Simulation summary

tetragonal CdLa2BaO5 (I4/mcm)
functional: r²SCAN
atomic volume: 16 Å³/atom